Relaxed structures from a DFT study of the reaction C2H5* → H* + C2H4(g) (β-hydride elimination; the group's β H atom goes to the Ge atom that bore the alkyl) at the two atoms of one dimer (Ge-C2H5 and Ge-H) on otherwise H-covered Ge(001)-2×1

They can include metastable forms and reference structures, such as a clean host or a free molecule. Learned potentials proposed many of the starting structures, and made any amorphous part.

A slab (C2Ge112H52), relaxed in r2SCAN+rVV10 with the first 64 atoms held:
166
Lattice="16.001 0 0 0 16.001 0 0 0 27.5" pbc="T T F"
H 2 0.829 6
H 6 0.829 6
H 10.001 0.829 6
H 14.001 0.829 6
H 2 3.171 6
H 6 3.171 6
H 10.001 3.171 6
H 14.001 3.171 6
H 2 4.829 6
H 6 4.829 6
H 10.001 4.829 6
H 14.001 4.829 6
H 2 7.171 6
H 6 7.171 6
H 10.001 7.171 6
H 14.001 7.171 6
H 2 8.83 6
H 6 8.83 6
H 10.001 8.83 6
H 14.001 8.83 6
H 2 11.172 6
H 6 11.172 6
H 10.001 11.172 6
H 14.001 11.172 6
H 2 12.83 6
H 6 12.83 6
H 10.001 12.83 6
H 14.001 12.83 6
H 2 15.172 6
H 6 15.172 6
H 10.001 15.172 6
H 14.001 15.172 6
Ge 2 2 7
Ge 6 2 7
Ge 10.001 2 7
Ge 14.001 2 7
Ge 2 6 7
Ge 6 6 7
Ge 10.001 6 7
Ge 14.001 6 7
Ge 2 10.001 7
Ge 6 10.001 7
Ge 10.001 10.001 7
Ge 14.001 10.001 7
Ge 2 14.001 7
Ge 6 14.001 7
Ge 10.001 14.001 7
Ge 14.001 14.001 7
Ge 0 2 8.414
Ge 4 2 8.414
Ge 8.001 2 8.414
Ge 12.001 2 8.414
Ge 0 6 8.414
Ge 4 6 8.414
Ge 8.001 6 8.414
Ge 12.001 6 8.414
Ge 0 10.001 8.414
Ge 4 10.001 8.414
Ge 8.001 10.001 8.414
Ge 12.001 10.001 8.414
Ge 0 14.001 8.414
Ge 4 14.001 8.414
Ge 8.001 14.001 8.414
Ge 12.001 14.001 8.414
Ge 4.032 0 9.823
Ge 7.969 0 9.823
Ge 12.031 0 9.822
Ge 15.97 0 9.822
Ge 4.033 4 9.823
Ge 7.968 4.001 9.823
Ge 12.03 3.999 9.821
Ge 15.971 4 9.821
Ge 4.032 8 9.823
Ge 7.968 8.001 9.823
Ge 12.032 8 9.822
Ge 15.97 8.001 9.822
Ge 4.033 12.001 9.823
Ge 7.968 12.001 9.823
Ge 12.03 12.001 9.821
Ge 15.971 12.002 9.821
Ge 2 0 11.149
Ge 10 0 11.15
Ge 2.001 4 11.149
Ge 9.999 4.002 11.15
Ge 2.001 8 11.15
Ge 10.001 8 11.149
Ge 2.001 12.001 11.149
Ge 10 12 11.149
Ge 6 0 11.322
Ge 14 0 11.319
Ge 6 4.004 11.324
Ge 14 3.997 11.313
Ge 6 8 11.323
Ge 14.001 8 11.317
Ge 6 11.997 11.324
Ge 14.001 12.004 11.313
Ge 2 2 12.512
Ge 10 2.001 12.512
Ge 2.001 6 12.513
Ge 10 6.002 12.514
Ge 2.002 10.001 12.513
Ge 10.001 10 12.513
Ge 2 14 12.512
Ge 10 14 12.512
Ge 6 2.001 12.783
Ge 14 2 12.78
Ge 6.003 6.004 12.79
Ge 14 5.994 12.771
Ge 6.003 9.997 12.79
Ge 14.001 10.007 12.771
Ge 6 14 12.784
Ge 14 14.001 12.78
Ge 0.117 2 14.07
Ge 3.882 2 14.073
Ge 8.118 2.002 14.073
Ge 11.883 2 14.071
Ge 0.111 5.995 14.062
Ge 3.88 6.003 14.079
Ge 8.123 6.016 14.08
Ge 11.89 5.997 14.064
Ge 0.111 10.006 14.061
Ge 3.88 9.997 14.079
Ge 8.124 9.985 14.078
Ge 11.89 10.004 14.063
Ge 0.117 14.001 14.07
Ge 3.882 14 14.073
Ge 8.118 13.999 14.073
Ge 11.883 14 14.071
Ge 0.751 0 15.331
Ge 3.246 0 15.333
Ge 8.754 0 15.333
Ge 11.249 0 15.332
Ge 0.748 4.001 15.331
Ge 3.244 4 15.334
Ge 8.754 4.005 15.329
Ge 11.25 4.002 15.33
Ge 0.724 8 15.316
Ge 3.212 8 15.334
Ge 11.273 8.001 15.319
Ge 0.749 12 15.331
Ge 3.244 12 15.335
Ge 8.754 11.995 15.328
Ge 11.25 11.999 15.33
Ge 8.783 8.001 15.364
H 6.165 7.111 16.73
H 6.155 8.873 16.7
H 0.213 -0.001 16.773
H 3.781 0 16.776
H 8.219 0 16.776
H 11.786 0 16.773
H 0.21 4.003 16.772
H 3.778 3.999 16.778
H 8.224 3.998 16.776
H 11.786 4.003 16.773
H 0.188 8 16.758
H 3.693 8 16.794
H 11.821 8.002 16.759
H 0.21 11.997 16.772
H 3.777 12.002 16.778
H 8.223 12.001 16.774
H 11.786 11.998 16.773
C 6.562 8.003 17.223
C 8.083 8.011 17.21
H 8.497 7.137 17.719
H 8.486 8.9 17.701
H 6.167 8.019 18.242

A slab (Ge112H48), relaxed in r2SCAN+rVV10 with the first 64 atoms held:
160
Lattice="16.001 0 0 0 16.001 0 0 0 27.5" pbc="T T F"
H 2 0.829 6
H 6 0.829 6
H 10.001 0.829 6
H 14.001 0.829 6
H 2 3.171 6
H 6 3.171 6
H 10.001 3.171 6
H 14.001 3.171 6
H 2 4.829 6
H 6 4.829 6
H 10.001 4.829 6
H 14.001 4.829 6
H 2 7.171 6
H 6 7.171 6
H 10.001 7.171 6
H 14.001 7.171 6
H 2 8.83 6
H 6 8.83 6
H 10.001 8.83 6
H 14.001 8.83 6
H 2 11.172 6
H 6 11.172 6
H 10.001 11.172 6
H 14.001 11.172 6
H 2 12.83 6
H 6 12.83 6
H 10.001 12.83 6
H 14.001 12.83 6
H 2 15.172 6
H 6 15.172 6
H 10.001 15.172 6
H 14.001 15.172 6
Ge 2 2 7
Ge 6 2 7
Ge 10.001 2 7
Ge 14.001 2 7
Ge 2 6 7
Ge 6 6 7
Ge 10.001 6 7
Ge 14.001 6 7
Ge 2 10.001 7
Ge 6 10.001 7
Ge 10.001 10.001 7
Ge 14.001 10.001 7
Ge 2 14.001 7
Ge 6 14.001 7
Ge 10.001 14.001 7
Ge 14.001 14.001 7
Ge 0 2 8.414
Ge 4 2 8.414
Ge 8.001 2 8.414
Ge 12.001 2 8.414
Ge 0 6 8.414
Ge 4 6 8.414
Ge 8.001 6 8.414
Ge 12.001 6 8.414
Ge 0 10.001 8.414
Ge 4 10.001 8.414
Ge 8.001 10.001 8.414
Ge 12.001 10.001 8.414
Ge 0 14.001 8.414
Ge 4 14.001 8.414
Ge 8.001 14.001 8.414
Ge 12.001 14.001 8.414
Ge 4.031 -0.001 9.821
Ge 7.969 0 9.821
Ge 12.036 0 9.819
Ge 15.971 0 9.821
Ge 4.016 3.997 9.815
Ge 7.968 4.002 9.823
Ge 12.027 4.003 9.828
Ge 15.961 4.001 9.823
Ge 4.03 8.002 9.823
Ge 7.966 8 9.822
Ge 12.036 8 9.822
Ge 15.967 8 9.823
Ge 4.041 11.998 9.827
Ge 7.975 12 9.825
Ge 12.036 12.001 9.822
Ge 15.975 12.001 9.821
Ge 10.005 0.001 11.14
Ge 1.998 8.002 11.149
Ge 10 8.034 11.14
Ge 2.006 11.998 11.147
Ge 2 15.998 11.149
Ge 1.99 3.998 11.152
Ge 9.992 4.013 11.166
Ge 10.007 11.999 11.151
Ge 14.004 0 11.318
Ge 5.987 3.977 11.301
Ge 13.993 4.006 11.329
Ge 5.999 8.019 11.322
Ge 14.001 8.003 11.325
Ge 6.012 11.984 11.331
Ge 14.007 12.002 11.315
Ge 5.998 15.989 11.317
Ge 1.996 1.996 12.512
Ge 10.005 1.996 12.508
Ge 1.984 6 12.511
Ge 10.031 6.048 12.515
Ge 2.01 10.001 12.514
Ge 10.012 10.009 12.528
Ge 2.005 13.998 12.512
Ge 10.008 14.005 12.504
Ge 5.935 5.987 12.739
Ge 5.992 1.986 12.779
Ge 14 1.999 12.78
Ge 13.984 6.007 12.798
Ge 6.041 9.996 12.822
Ge 14.005 10.007 12.779
Ge 6.007 13.992 12.782
Ge 14.005 14.002 12.777
Ge 8.079 5.825 13.95
Ge 8.117 1.947 14.057
Ge 0.115 1.996 14.072
Ge 3.877 1.994 14.072
Ge 11.884 2 14.071
Ge 0.107 6.002 14.078
Ge 3.858 5.995 14.079
Ge 11.865 6.043 14.114
Ge 8.168 9.918 14.121
Ge 0.123 10.001 14.067
Ge 3.895 9.999 14.072
Ge 11.899 9.995 14.075
Ge 0.121 13.997 14.068
Ge 3.887 13.995 14.071
Ge 8.129 13.983 14.063
Ge 11.89 14.003 14.064
H 7.988 6.962 15.162
Ge 8.755 3.928 15.324
Ge 0.744 3.997 15.333
Ge 3.239 3.991 15.336
Ge 11.246 4.002 15.328
Ge 0.75 8.003 15.334
Ge 3.246 8.005 15.335
Ge 0.756 11.998 15.331
Ge 3.251 11.996 15.334
Ge 8.763 11.982 15.306
Ge 11.259 12.004 15.319
Ge 0.752 15.996 15.331
Ge 3.247 15.994 15.332
Ge 8.759 15.969 15.333
Ge 11.254 15.998 15.33
Ge 11.218 8.044 15.39
Ge 8.736 8.309 15.964
H 8.165 4.014 16.74
H 11.992 8.034 16.727
H 3.784 0 16.774
H 11.789 0.001 16.773
H 0.211 3.993 16.777
H 3.779 3.997 16.776
H 11.754 3.991 16.78
H 0.215 8.006 16.776
H 3.785 7.991 16.776
H 0.218 11.999 16.772
H 3.785 12.002 16.776
H 8.243 12.017 16.755
H 11.797 12.016 16.76
H 0.216 15.995 16.773
H 8.215 15.991 16.772
